Calculated properties

crystal, symmetry, system, method, remark, E_form [eV per atom]
Rh3PtAl4, No. 123, -, HSE06, doubtful: it includes the strain energy of another functional's geometry, -1.28
InGeTe3, No. 148, "2D slab, 1L", MACE-MPA-0+D3(BJ) (machine-learned potential), -, -0.05
Au2AgInSb, P3m1, -, GGA-PBEsol, -, -0.02
InSn, I41/amd, -, BEEF-vdW, doubtful: it includes the strain energy of another functional's geometry, 0.04
Ag2CdGeTe3S, No. 1, -, r²SCAN, -, -0.26
1T-HfTe2, P-3m1, "sheet, 1 layer", r²SCAN, doubtful: it includes the strain energy of another functional's geometry, -0.97
Li6SnSi2F18, No. 143, -, r²SCAN, -, -3.24
Pb4SnSSe4, No. 12, -, MACE-MPA-0 (machine-learned potential), -, -0.54
ordered Ta1.25Nb0.75C, No. 8, -, MACE-MPA-0 (machine-learned potential), -, -0.60
AgPd4Sn, No. 146, -, PET-MAD-S 1.6 (machine-learned potential), -, -0.26
Co2Ni3Al5, No. 12, -, OFR2, doubtful: it includes the strain energy of another functional's geometry, -0.62
RbIrPoO6, No. 149, -, r2SCAN+rVV10, doubtful: it includes the strain energy of another functional's geometry, -1.04
CdZn2STe2, No. 156, -, r²SCAN, -, -0.66
Ca2LaN2, R-3m, -, PET-OMAD-S (machine-learned potential), -, -0.95
ordered Ba0.5Sr0.5RuTeO6, No. 5, -, LDA, doubtful: it includes the strain energy of another functional's geometry, -1.86
Sr6Sn2O, No. 164, -, vdW-DF-cx, doubtful: it includes the strain energy of another functional's geometry, -1.08